Compound & Symmetry & Case & Method & Remark & Result \\
\hline
MnFeB$_{2}$ & Amm2 & - & r2SCAN meta-GGA & - & ΔH$_{f}$ -0.39 eV atom⁻¹ \\
Ba$_{3}$SrFe$_{2}$O$_{9}$ & P-3m1 & neutral O monovacancy (6-fold site), supercell size: 45 atoms, reference: pure elements & r²SCAN+rVV10 & not the ground state & defect formation enthalpy ΔH$_{f}$ 1.33 eV \\